Task: estimate the DFT (r2SCAN) result for Cu13Al2SnS16 [I-42m].
Answer: G 24 GPa and Young's modulus (Y) 67 GPa